When CsRbAs2F8 (space group No. 5) is calculated with GGA-PBEsol, the calculated band-gap energy is 4.7 eV.
When SrCaNCl (space group No. 166) is calculated with r²SCAN (remark: doubtful), the hole effective mass (harmonic mean over directions) is 2.723 mₑ.
We ran MACE-MPA-0 (machine-learned potential) on WNbC2 (space group Pmm2) and found that its enthalpy of formation is -0.2 eV/atom.
When Nb4AsP3 (space group Pmm2) is calculated with GGA-PBEsol, the near-Fermi-level density of states (DOS, window half-width ≈ 0.2 eV) is 0.130 states/eV per atom, the modulus of rigidity (Hill average) is 112.0 GPa, the E_Hill is 282.3 GPa, the ν_VRH is 0.260, the polycrystalline longitudinal sound velocity is 7.017 km s⁻¹ and the polycrystalline transverse sound velocity is 3.994 km s⁻¹.
We ran r²SCAN on Sr2PtH4 (space group No. 139) (biaxially strained by +1% in the (001) plane) and found that its strain energy is 0.869 meV/atom and its average of the two in-plane principal stresses (tension taken as positive) is 0.938 GPa.
We ran SevenNet-0 (machine-learned potential) on Na2Ca2SbBi (space group P4mm) (remark: without LO-TO splitting) and found that its top zone-centre optical mode is 180 cm-1.
We ran GGA-PBEsol on Ca2MgTeO6 (space group C2/m) and found that its lowest optical phonon frequency at Γ (imaginary shown as negative) is 90.71 cm-1, its average ε∞ is 3.731 and its static refractive index n(0) averaged over directions is 1.932.
When ScPt2In (space group No. 123) is calculated with HSE (remark: doubtful), the Fermi velocity averaged over the Fermi surface is 7.729 10⁵ m/s.